Calculated properties

We ran SG4 on a neutral Te interstitial in Cd5Zn3Se6Te2 in R3m (48-atom cell, from the pure elements) (remark: doubtful: it includes the strain energy of another functional's geometry) and found that its formation enthalpy is 1.21 eV.

When neutral antisite indium on the yttrium sublattice in YIn3N4 in Pm-3m (supercell size: 32 atoms, reference: pure elements) is calculated with LDA (remark: doubtful: it includes the strain energy of another functional's geometry), the formation enthalpy is 3.79 eV.

We ran optPBE-vdW on a neutral indium monovacancy (site 1 of 2) in In2NAs in Pmc2_1 (supercell size: 32 atoms, reference: pure elements) (remark: doubtful: it includes the strain energy of another functional's geometry) and found that its formation enthalpy is 2.76 eV.

We ran BEEF-vdW on a neutral cobalt monovacancy in CoAgCu6 in P4/mmm (supercell size: 32 atoms, reference: pure elements) (remark: doubtful: it includes the strain energy of another functional's geometry) and found that its formation enthalpy is 0.42 eV.

When neutral antisite selenium on the tellurium sublattice in WSeTe in Pmmn (supercell size: 24 atoms, reference: pure elements) is calculated with rVV10, the formation enthalpy is -0.69 eV.

We ran PBEsol on a neutral strontium monovacancy (12-fold site) in BaSr2Zn in P4mm (supercell size: 32 atoms, reference: pure elements) and found that its formation enthalpy is 0.90 eV.

We ran PBEsol on a neutral aluminum monovacancy (site 4 of 5) in Ti3CoAl8 in P2/m (supercell size: 24 atoms, reference: pure elements) and found that its formation enthalpy is 2.62 eV.

When neutral antisite silver on the aluminum sublattice (site 2 of 3) in Sr2AuAg3Al4 in P-4m2 (supercell size: 30 atoms, reference: pure elements) is calculated with r2SCAN, the formation enthalpy is 0.43 eV.

When a neutral oxygen monovacancy (site 2 of 4) in Mn2CuAs2O8 in P-1 (supercell size: 26 atoms, reference: pure elements) is calculated with r2SCAN (remark: doubtful), the formation enthalpy is 2.78 eV.

When a neutral vanadium monovacancy in AlVO4 (aluminum vanadate) in Pnc2 (supercell size: 24 atoms, reference: pure elements) is calculated with PBEsol, the formation enthalpy is 14.93 eV.

When a neutral gallium monovacancy (site 2 of 8) in ordered GaP0.625As0.375 in P3m1 (supercell size: 48 atoms, reference: pure elements) is calculated with MACE-MPA-0+D3(BJ) (machine-learned potential), the formation enthalpy is 3.45 eV.

When a neutral Li interstitial in Pb4Sn3S5Se2 in Cm (42-atom cell, from the pure elements) is calculated with PBEsol (remark: doubtful), the formation enthalpy is -0.38 eV.

When a neutral barium monovacancy in Ba2CdTeO6 in Fm-3m (supercell size: 30 atoms, reference: pure elements) is calculated with PBEsol, the formation enthalpy is 9.32 eV.

We ran HSE06 on a neutral niobium monovacancy (site 5 of 6) in Nb6WC2N5 in P1 (supercell size: 28 atoms, reference: pure elements) (remark: doubtful: it includes the strain energy of another functional's geometry) and found that its formation enthalpy is 5.72 eV.

We ran HSE06 on a neutral H interstitial in CaYPd6 in P-6m2 (24-atom cell, from the pure elements) (remark: doubtful: it includes the strain energy of another functional's geometry) and found that its formation enthalpy is -0.62 eV.

When a neutral hafnium monovacancy in HfZrTaSi6 in P2 (supercell size: 36 atoms, reference: pure elements) is calculated with LDA (remark: doubtful: it includes the strain energy of another functional's geometry), the formation enthalpy is 4.70 eV.